Simulation summary

| crystal | case | functional | remark | coating-induced spin moment change of the ferromagnetic slab [μB per molecule] |
|---|---|---|---|---|
| bare Ni(111) surface | ordered monolayer of the phosphonic acid C18H39O3P (R-PO(OH)2 → RPO3* + H2, R = octadecyl), surface density 3.85 molecules per nm², 1 in each cell | r²SCAN+rVV10 on rev-vdW-DF2 geometries | not checked against measurements; uncertain by about 0.2 μB | 0.3 |